Simulation summary

Formula	Case	Theory	Remark	Result
amorphous Si3N4 with 4.3 NH2 and 4.3 NH per nm²	etch step (*N)SiF3 + HF(g) → *NH + SiF4(g) (HF breaking the last Si-N back bond, with a neighbouring group of the surface as the proton's relay; once the site has reacted with 2 HF; the site also has a dative bond to *NH2), at the Si that starts bonded to F at 1.61, F at 1.61, F at 1.63, N at 1.73 and N at 2.15 Å, whose 1.73 Å bond breaks, 1.16 nm² cell	r²SCAN+rVV10	its edge-sharing tetrahedra may be unusually reactive; one patch of a glass that a learned potential made; one site of one small amorphous model; the surface is metastable, as it has a lower form	zero-point correction ΔE_ZPE to the energy of reaction from isolated reactants to isolated products 0.06 eV
hydroxylated α-Al2O3(0001) surface with 15.3 nm⁻² of bridging OH	reaction O-H* + Ta(NtBu)(NMe2)3 → O-Ta(NtBu)(NMe2)2* + HNMe2 (first ligand exchange), 1.37 nm² supercell	r²SCAN+rVV10	other bonds change too	ΔZPVE from isolated reactants to isolated products 0.00 eV
amorphous Ta3N5 network	reaction Ta-N + H2 → Ta-H + H-N of one molecule with one Ta-N bond, for one 2.2 Å bond chosen for a low-energy transition state, attacked Ta bonded to 6 N, leaving N bonded to 4 Ta at 96°, 98° and 160° to that bond	r²SCAN+rVV10	a learned potential made the glass; other bonds change too; the attacked bond doesn't fully break	ZPE correction to the reaction energy (from the gas-phase molecule and pristine glass) 0.27 eV
amorphous SrTiO3	reaction Ti-O + HF → Ti-F + H-O of one molecule with one Ti-O bond, at one 1.8 Å bond picked for a low transition state, with the attacked Ti bonded to 5 O, and the leaving O to 1 Ti and 3 Sr at angles of 100°, 100° and 106° to the bond	r²SCAN+rVV10	a learned potential made the glass; other bonds change too; the molecule falls apart with no barrier; the attacked bond doesn't fully break	ZPE correction to the reaction energy (from the gas-phase molecule and pristine glass) 0.09 eV
H-Si(111) surface with each top Si atom singly terminated	etch step (*Si)GeH(OH)2 + H(g) → *Si• + GeH2(OH)2(g) (H• breaking the last Ge-Si back bond, from the Ge side), 1.15 nm² surface cell	r²SCAN+rVV10	-	zero-point correction ΔE_ZPE to the energy of reaction from isolated reactants to isolated products 0.18 eV
otherwise clean Ge(001)-2×1 at ε∥ = −3.0%	reaction SiH3* → SiH2* + H* (decomposition of an adsorbed fragment; the group's H moves to a surface Ge atom that is three or more bonds from its site, and its Si atom bonds to a surface Ge atom that is two bonds from its site) at the two atoms of one dimer (Ge-SiH3 and Ge-H), 2.41 nm² surface cell	r²SCAN+rVV10	a state with two lone dangling bonds may have a lower, spin-polarized form	ΔZPE of reaction -0.01 eV
hydroxylated hexagonal-phase La2O3 (0001) (OH coverage = 10.0 nm⁻²)	reaction O-H* + O-Ta(NtBu)(NEt2)2* → (O)2Ta(NtBu)(NEt2)* + HNEt2 (later ligand exchange; following O-H* + Ta(NtBu)(NEt2)3 → O-Ta(NtBu)(NEt2)2* + HNEt2; the grafted Ta is bonded to one O and one OH of the surface), 1.20 nm² surface cell	r²SCAN+rVV10	may be largely strain; other bonds change too	ZPE contribution to the reaction energy, taken to the separated products 0.06 eV
amorphous Si2N2O with surface concentrations [NH2] = 1.7 nm⁻², [OH] = 3.4 nm⁻² and [NH] = 3.4 nm⁻²	etch step (*NH)2(*O)Si(OH) + HF(g) + NH3(g) → (*NH)2(*O)SiF + H2O(g) + NH3(g) (HF replacing OH, with NH3 as the proton's relay), at the silicon atom that originally has 1.62 and 1.66 Å Si-O bonds and 1.70 and 1.73 Å Si-N bonds, losing the 1.62 Å bond, 1.18 nm² per cell	r²SCAN+rVV10	its edge-sharing tetrahedra may be unusually reactive; one patch of a glass that a learned potential made; one site of one small amorphous model; the surface is metastable, as it has a lower form	zero-point correction ΔE_ZPE to the energy of reaction from isolated reactants to isolated products 0.01 eV
Ti(0001) with 0.8 Cl per nm² on its terrace	etch step *TiCl3 + *Cl → TiCl4(g) (the Ti is an adatom, and takes Cl from the terrace), 1.19 nm² cell	r²SCAN+rVV10	r2SCAN+rVV10's magnetism here may be an artefact	ΔE_ZPE for the reaction to the separated products -0.02 eV
(110)-oriented ZnF2 surface	ligand transfer F* + NbCl5 → Cl* + NbFCl4, which hands Cl to a top Zn atom (originally bonded to 5 F), 1.65 nm² surface cell	r²SCAN+rVV10	the product has a lower form	reaction ZPE change, ΔZPE_rxn (separated products minus separated reactants) 0.00 eV
H-terminated Ge(001)-(2×1) except at the reaction site	reaction SnCl4(g) → SnCl3* + Cl* (dissociative adsorption; SnCl3 goes to the Sn atom and Cl to the Ge atom) at neighbouring atoms of two dimers in one row (bare Ge and bare Sn), 2.56 nm² surface cell	r²SCAN+rVV10	-	difference in zero-point energy between the product and the separated reactants (product minus reactants) 0.03 eV
HfO2(-111) (monoclinic, chlorinated surface, 9.2 Cl/nm²)	ligand transfer Cl* + Hhfac → hfac* + HCl, which hands hfac to a top Hf atom (originally bonded to 4 O and 3 Cl), 1.31 nm² surface cell	r²SCAN+rVV10	a far lower form of the product probably exists; includes the strain of a crowded layer	reaction ZPE change, ΔZPE_rxn (separated products minus separated reactants) -0.13 eV
otherwise clean pseudomorphic Si0.5Ge0.5(001)-2×1 on Si (−2.0% in-plane strain)	reaction CH2* → CH* + H* (decomposition of an adsorbed fragment; the group's H moves to a surface Ge atom that is bonded to its site) bridging neighbouring atoms of two dimers in one row (Si and Si), 2.36 nm² surface cell	r²SCAN+rVV10	a state with two lone dangling bonds may have a lower, spin-polarized form; may include a dimer's change of tilt; one random arrangement of the alloy; other bonds change too; the path was followed in a higher electronic state	ΔZPE of reaction -0.13 eV
amorphous ZrO2 network	reaction Zr-O + CH3OH → Zr-OCH3 + H-O of one molecule with one Zr-O bond, attack on the Zr of an ZrO7 unit at one 2.01 Å bond chosen for a low saddle point, leaving O shared by 2 Zr with a bridging angle of 150°	r²SCAN+rVV10	a learned potential made the glass; other bonds change too; the molecule falls apart with no barrier; includes a lasting rearrangement of the glass	ZPE correction to the reaction energy (from the gas-phase molecule and pristine glass) 0.12 eV
fluorine-terminated rutile SnO2(110) at 9.3 F nm⁻²	ligand transfer F* + Hhfac → hfac* + HF, which hands hfac to a top Sn atom (originally bonded to 5 O and 1 F), 1.29 nm² surface cell	r²SCAN+rVV10	its electronic state is in doubt; sensitive to the slab's thickness	reaction ZPE change, ΔZPE_rxn (separated products minus separated reactants) -0.13 eV
α-quartz SiO2(0001) with 9.7 F per nm²	etch step (*O)2SiF2 + HF(g) + H2O(g) → (*O)SiF3 + *OH + H2O(g) (HF breaking the Si-O back bond, with H2O as the proton's relay), 1.44 nm² cell	r²SCAN+rVV10	a state may be no true minimum	zero-point correction ΔE_ZPE to the energy of reaction from isolated reactants to isolated products 0.08 eV
adsorbate-free AlN(10-10)	reaction H2O(g) → OH* + H* (dissociative adsorption; OH goes to the Al atom and H to the N atom) at two top atoms that face each other across a trough (bare Al and bare N), 1.23 nm² surface cell	r²SCAN+rVV10	-	difference in zero-point energy between the product and the separated reactants (product minus reactants) 0.08 eV
amorphous Zr2Al2O7 network	reaction Zr-O + HCl → Zr-Cl + H-O of one molecule with one Zr-O bond, for cleavage of one typical Zr–O bond of length 2.32 Å, Zr center bound to 8 O, departing O bound to 2 Al and 2 Zr, angles at O of 95°, 97° and 107° to the bond	r²SCAN+rVV10	a learned potential made the glass; other bonds change too; the molecule falls apart with no barrier; the attacked bond doesn't fully break	ZPE correction to the reaction energy (from the gas-phase molecule and pristine glass) 0.18 eV
Pt(111) clean surface	reaction NMe2* → NMe* + CH3* (ligand's decomposition on a metal; following HNMe2 → NMe2* + H), 1.07 nm² surface cell	r²SCAN+rVV10	its electronic state is in doubt; the initial surface has a lower form	ΔZPE of reaction -0.01 eV
OH/H-terminated GaN(10-10) (one OH per surface Ga, one H per surface N)	etch step *Ga + *NH2 + HBr(g) → *Ga-Br + NH3(g) (HBr turning NH2 into NH3; once the site has reacted with 1 HBr), 0.99 nm² surface cell	r²SCAN+rVV10	other bonds change too	zero-point correction ΔE_ZPE to the energy of reaction from isolated reactants to isolated products 0.04 eV